Calculated properties

Sc₇In in Fm-3m, cubic by SOGGA -> density of states within about 0.2 eV of the Fermi level 1.402 states/eV per atom
InSnSb in P3m1, trigonal, +1.5% strain along the [0001] axis, no transverse cell relaxation by rev-vdW-DF2 -> density of states within about 0.2 eV of the Fermi level 0.406 states/eV per atom, mean Fermi velocity 8.256 10⁵ m/s, energy relative to the unstrained cell 1.032 meV/atom, uniaxial stress, positive in tension 0.668 GPa